DFT results

LDA run on Y2Sc2Al3N7 in R-3m (remark: doubtful: the gap is so narrow that the bands may be inverted) finished: directional harmonic mean hole mass ⟨1/mh*⟩⁻¹ = 0.407 m0
PBEsol run on HfP2S6 in Fdd2, +1% biaxial strain in the (001) plane finished: directional harmonic mean hole mass ⟨1/mh*⟩⁻¹ = 1.541 m0, strain energy per atom = 0.136 meV atom⁻¹, average in-plane stress (tensile positive) = 0.159 GPa